Simulation summary

Q: What does MACE-MPA-0 (machine-learned potential) give for MgHfZn [P4/nmm] (remark: doubtful: it relaxed to a cell whose proportions differ from the given one's by over 8%)?
A: The Voigt–Reuss–Hill shear modulus is 35.71 GPa, the E_Hill is 91.32 GPa, the elastic stiffness c11 is 118.0 GPa, the elastic stiffness c12 is 34.96 GPa, the elastic stiffness c13 is 57.93 GPa and the elastic stiffness c33 is 83.10 GPa.

Task: estimate the DFT (PBEsol) result for a slab cut parallel to the (100) plane of HfZrCoAs (about 10 Å thick, orientation given in the ordered crystal's axes, with antimony in place of the outermost arsenic).
Answer: mean nearest-neighbour distance 2.544 Å, separation of the outermost nuclei along the surface normal 9.405 Å and substituent–host NN distance in the slab 2.635 Å